DFT results

Task: estimate the optB88-vdW result for TlTi5S8 (C2/m, no. 12) ((001) biaxial strain, ε = -1.2%).
Answer: near-Fermi-level density of states (DOS, window half-width ≈ 0.4 eV) 0.615 states/eV per atom

Q: What does revPBE give for La2NiAl8 (P4/mmm, no. 123)?
A: The near-Fermi-level density of states (DOS, window half-width ≈ 0.4 eV) is 0.397 states/eV per atom.

Q: What does GGA-PBE give for a nanosheet of SnMgO2 (remark: doubtful)?
A: The ionization potential (IP) is 3.71 eV.

Q: What does PET-OMAD-S+D3(BJ) (machine-learned potential) give for NaSnP (P63mc, no. 186)?
A: The formation energy from the elements is -0.33 eV/atom.

Q: What does GGA-PBEsol give for rock-salt HfC (Fm-3m) (+1.5% uniaxial strain along [001])?
A: The near-Fermi-level density of states (DOS, window half-width ≈ 0.2 eV) is 0.144 states/eV per atom, the strain energy is 3.908 meV atom⁻¹ and the uniaxial stress (tension positive) is 7.120 GPa.

Q: What does r²SCAN give for HfZrNbN3 (Imm2, no. 44)?
A: The near-Fermi-level density of states (DOS, window half-width ≈ 0.2 eV) is 0.308 states/eV per atom.

Task: estimate the GGA-PBE result for Ge2AlTaO6 (P4/mmm).
Answer: average electron effective mass 0.26 m_e

Q: What does GGA-PBE give for TaSi3C2Ge2 (Pm, no. 6) (uniaxial strain ∥ [100]: -0.8%)?
A: The volume is 14.6 Å³/atom.